## akimotoite (MgSiO3), Cu_Si, 1/8 substitution
HSE06 hybrid DFT results
remark: doubtful: it includes the strain energy of another functional's geometry
substitution energy: 9.47 eV

## hexagonal WMo2Se2Te4 in P-6m2, Sb_W, 1/4 substitution
optPBE-vdW results
substitution energy: 2.69 eV

## hexagonal GeSi2C2Sn in P63mc, Sb_Sn, 1/8 substitution
GGA-PBEsol results
substitution energy: 1.70 eV

## tetragonal TiTa2Nb5 in I4/mmm, Zr_Ti, 1/4 substitution
HSE06 hybrid DFT results
substitution energy: 0.21 eV

## monoclinic In4Ga3As7 in Cm, Al_In (site 3 of 4), 1/12 substitution
PET-MAD-S 1.6 (machine-learned potential) results
substitution energy: -0.48 eV

## cubic YRuGa3 in Pm-3m, Ge_Ga (14-fold site), 1/18 substitution
MACE-MPA-0 (machine-learned potential) results
substitution energy: -0.03 eV

## orthorhombic Pd5Au2Ag in Pbam, Li_Ag, 1/4 substitution
PET-OMat-S (machine-learned potential) results
substitution energy: -1.08 eV

## orthorhombic Sn3Ge3Si2 in Pmm2, Pb_Sn (next to 4 Si), 1/12 substitution
DFT-LDA results
remark: doubtful: it includes the strain energy of another functional's geometry
substitution energy: 0.61 eV

## HfSbS4, P_S (next to 2 Hf and 1 Sb) in a sheet, 1/24 substitution
SevenNet-l3i5 (machine-learned potential) results
substitution energy: 1.66 eV

## A15 Mo3Sn in Pm-3n, Lu_Sn, 1/8 substitution
HSE06 hybrid DFT results
substitution energy: 1.57 eV

## trigonal ZrIrP in P31m, Ru_Ir, 1/9 substitution
r2SCAN meta-GGA results
substitution energy: -0.19 eV

## rock-salt ZrN in Fm-3m, O substituting for N, 1 in 27
GGA-PBEsol results
substitution energy: -1.42 eV

## Ti2Ru3IrAl2 in P4/mmm, Mo substituting for Ru (next to 4 Al and 4 Ti), 1 in 12
r2SCAN meta-GGA results
substitution energy: 2.36 eV

## rhombohedral AgCu6 in R-3, In_Ag, 1/4 substitution
r2SCAN meta-GGA results
substitution energy: -0.31 eV

## monoclinic Y2C3N6 in C2/m, Ge_N (site 3 of 3), 1/18 substitution
GGA-PBEsol results
substitution energy: 5.70 eV

## orthorhombic TiGeO4 in P21212, Ga_Ge, 1/8 substitution
PET-OMat-S (machine-learned potential) results
substitution energy: 0.57 eV

## monoclinic CdHg2SeTe2 in C2, Al_Cd, 1/4 substitution
PET-MAD-S 1.6 (machine-learned potential) results
substitution energy: 0.21 eV

## trigonal Sr9In3O2 in P-3, Ga_In (site 1 of 2), 1/9 substitution
PET-MAD-S 1.6 (machine-learned potential) results
substitution energy: 0.51 eV

## tetragonal Ca5Ge3 in I4/mcm, Al_Ge (9-fold site), 1/12 substitution
GGA-PBEsol results
substitution energy: 1.49 eV

## TiTaC2 in P2/m, W substituting for Ti (site 2 of 2), 1 in 6
SOGGA results
remark: doubtful: it includes the strain energy of another functional's geometry
substitution energy: 1.97 eV

## orthorhombic Sr2Pt4Ga3As in C222, Ni_Pt (site 1 of 3), 1/12 substitution
r2SCAN+rVV10 results
remark: doubtful: it includes the strain energy of another functional's geometry
substitution energy: 1.24 eV

## rhombohedral Hf3WAl8 in R3m, Zn_Al (site 2 of 4), 1/32 substitution
PET-MAD-S 1.6 (machine-learned potential) results
substitution energy: 0.01 eV

## orthorhombic La2PtGe3 in Pmm2, Ba_La (next to 10 Ge and 2 Pt), 1/8 substitution
r2SCAN+SOC results
remark: doubtful: it includes the strain energy of another functional's geometry
substitution energy: 1.01 eV

## rock salt PbSe in Fm-3m, Be_Pb, 1/16 substitution
r2SCAN meta-GGA results
substitution energy: 0.43 eV

## CoGaSn in F-43m, Al substituting for Ga, 1 in 8
r2SCAN meta-GGA results
substitution energy: -0.30 eV

## cubic Rb2NaHgF6 in Fm-3m, In_Hg, 1/4 substitution
HSE06 hybrid DFT results
remark: doubtful: it includes the strain energy of another functional's geometry
substitution energy: -7.29 eV

## trigonal NaLiBe2P2 in P-3m1, Al_Be, 1/8 substitution
r2SCAN+rVV10 results
substitution energy: 1.11 eV

## rhombohedral Sr2IrZn in R3m, La_Sr (site 1 of 2), 1/14 substitution
GAM results
remark: doubtful: it includes the strain energy of another functional's geometry
substitution energy: -0.59 eV

## orthorhombic Cd2ZnSe3 in Imm2, Ga_Cd, 1/10 substitution
HSE06 hybrid DFT results
remark: doubtful: it includes the strain energy of another functional's geometry
substitution energy: 1.29 eV

## monoclinic Cd3Hg2Se5 in Cm, In_Cd (site 2 of 2), 1/9 substitution
AM05 results
remark: doubtful: it includes the strain energy of another functional's geometry
substitution energy: 0.36 eV

## Li2PtH6 in Fm-3m, Ga substituting for Pt, 1 in 8
BEEF-vdW results
remark: doubtful: it includes the strain energy of another functional's geometry
substitution energy: 4.66 eV

## orthorhombic KHS in Pmc21, P_S (site 2 of 2), 1/8 substitution
GGA-PBEsol results
substitution energy: 2.85 eV